Compound  Case  Method  Remark  Result
Si–N scission of a water-solvated silicon nitride cluster (SiF3-NHSi(NH2)3) by HF in combination with the H3O⁺ cation  microsolvated by 3 additional H2O, c(preassociated etchant) = 1 mol/L, associative path  ωB97M-V/SMD//B3LYP-D4  this method missed its lab check; the change with temperature is unreliable; ωB97M-V's Si-N barriers are far below those from measured etch rates  Gibbs energy of activation at 80 °C taken as the largest increase from the reactants or any preceding minimum 43.6 kJ mol⁻¹; log10 of the reaction rate per bond in 1/s from the Eyring equation at 80 °C with the preassociated etchant complex at 1 M 6.4
the aqueous cleavage of the Ge-Ge bond of Ge(GeH3)(OH)2-GeH3 (a cluster model of germanium) by HF2⁻  6 further explicit waters, etchant at 1 mol/L, associative path  ωB97M-V/SMD//B3LYP-D4  this method missed its lab check; the change with temperature is unreliable; ωB97M-V's barriers for Ge and SiGe are far above those from measured etch rates  Gibbs energy of activation at 80 °C taken as the largest increase from the reactants or any preceding minimum 134.5 kJ mol⁻¹; log10 of the pseudo-first-order Eyring rate constant per bond in s⁻¹ at 80 °C and 1 mol/L etchant -7.0
cleavage of the Si–O bond of Si(CH3)2(OH)–OSi(OH)3, a molecular model of a low-κ organosilicate dielectric, by HF together with HCl in water  microsolvated by 3 additional H2O, c(preassociated etchant) = 1 mol/L, associative path  ωB97M-V/SMD//B3LYP-D4  this method missed its lab check; the change with temperature is unreliable  Gibbs energy of activation at 80 °C taken as the largest increase from the reactants or any preceding minimum 64.3 kJ mol⁻¹; log10 of the reaction rate per bond in 1/s from the Eyring equation at 80 °C with the preassociated etchant complex at 1 M 3.4
wet-etch step in which HF2⁻(aq) breaks the Si-Si bond of SiH2(OH)-Si(SiH3)2GeH3 (cluster model of SiGe)  explicit solvation by 3 further H2O, 1 mol dm⁻³ etchant, by an associative mechanism  ωB97M-V/SMD//B3LYP-D4  this method missed its lab check; the change with temperature is unreliable; rough, as its top isn't a saddle  Gibbs energy of activation at 80 °C taken as the largest increase from the reactants or any preceding minimum 65.3 kJ mol⁻¹; log10 of the pseudo-first-order Eyring rate constant per bond in s⁻¹ at 80 °C and 1 mol/L etchant 3.2
aqueous reaction SiH(OH)2-NHSiH3 + HF + H3PO4 (Si–N cleavage, silicon nitride cluster model)  microsolvated by 3 additional H2O, c(preassociated etchant) = 1 mol/L, associative path  ωB97M-V/SMD//B3LYP-D4  this method missed its lab check; the change with temperature is unreliable; ωB97M-V's Si-N barriers are far below those from measured etch rates  Gibbs energy of activation at 80 °C taken as the largest increase from the reactants or any preceding minimum 51.0 kJ mol⁻¹; log10 of the reaction rate per bond in 1/s from the Eyring equation at 80 °C with the preassociated etchant complex at 1 M 5.3; Gibbs energy of activation at 160 °C taken as the largest increase from the reactants or any preceding minimum 68.1 kJ mol⁻¹; log10 of the reaction rate per bond in 1/s from the Eyring equation at 160 °C with the preassociated etchant complex at 1 M 4.7
Hf–N bond scission in HfF3-NH2 (oxidized Hf nitride surface cluster) by aqueous H2O2 with retention of the O–O bond  explicit solvation by 3 further H2O, 1 mol dm⁻³ etchant, mechanism in which the metal first coordinates the new ligand  ωB97M-V/SMD//B3LYP-D4  this method missed its lab check; the change with temperature is unreliable; the metal has fewer neighbors than in many solids, so may react far more easily than its film; the metal may hold too few waters; ωB97M-V's barriers on metals are below measured ones  Gibbs energy of activation at 80 °C taken as the largest increase from the reactants or any preceding minimum 43.0 kJ mol⁻¹; log10 of the pseudo-first-order Eyring rate constant per bond in s⁻¹ at 80 °C and 1 mol/L etchant 6.5
the aqueous cleavage of the Si-O bond of Si(OH)2F-OSiH3 (a cluster model of SiO2) by OH⁻  4 further explicit waters, etchant at 1 mol/L, associative path  ωB97M-V/SMD//B3LYP-D4  this method missed its lab check; the change with temperature is unreliable  Gibbs energy of activation at 80 °C taken as the largest increase from the reactants or any preceding minimum 62.1 kJ mol⁻¹; log10 of the pseudo-first-order Eyring rate constant per bond in s⁻¹ at 80 °C and 1 mol/L etchant 3.7
oxidative attack of H2O2 together with NH3 on the Si–Si bond of the silicon model cluster SiH(SiH3)F-SiH3 in water  microsolvated by 3 additional waters, 1 M etchant with its components preassociated, oxidation via a stepwise route  ωB97M-V/SMD//B3LYP-D4  this method missed its lab check; the change with temperature is unreliable  Gibbs energy of activation at 80 °C taken as the largest increase from the reactants or any preceding minimum 45.7 kJ mol⁻¹; log10 of the reaction rate per bond in 1/s from the Eyring equation at 80 °C with the preassociated etchant complex at 1 M 6.1